amorphous SiO2 with 4.1 OH per nm², reaction O-H* + Ru(tmm)(CO)3 → O-Ru(CO)3(tmm·H)* (Ru(tmm)(CO)3 = tricarbonyl(trimethylenemethane)ruthenium) at a full inhibitor layer of (tert-butyl)(dimethylamino)dimethylsilane (bound by SiMe2(tBu)(NMe2) + H* → SiC6H15* + C2H7N; 2.1 per nm²), 1.45 nm² cell, gas at 10 Pa; transition-state theory on r2SCAN+rVV10 (remark: not checked against measurements; from a constrained structure, not a true saddle; one patch of a glass that a learned potential made; the product can fall back, so it assumes a further step that takes 1 s; the slab has a lower form; with estimated vibrations); log10 of the net rate per site in s⁻¹, ignoring competing reactions (150 °C) -18.0; log10 of the net rate per site in s⁻¹, ignoring competing reactions (250 °C) -17.3; log10 of the net rate per site in s⁻¹, ignoring competing reactions (350 °C) -16.8
O-precovered W(110) (θ = 0.5 ML, threefold hollows, 2×1 structure), reaction aniline → NHPh* + H* (by N-H scission, with the H going to the surface's O), 1.13 nm² supercell, gas pressure 10 Pa; transition-state theory on optB88-vdW//r2SCAN+rVV10 (remark: r2SCAN+rVV10 missed its lab check on sticking probabilities; the product can fall back, so it assumes a further step that takes 1 s; with estimated vibrations); log10 of the net rate per site in s⁻¹, ignoring competing reactions (150 °C) -7.3; log10 of the net rate per site in s⁻¹, ignoring competing reactions (250 °C) -8.2; log10 of the net rate per site in s⁻¹, ignoring competing reactions (350 °C) -9.2; log10 of the net rate per site in s⁻¹, ignoring competing reactions (450 °C) -9.9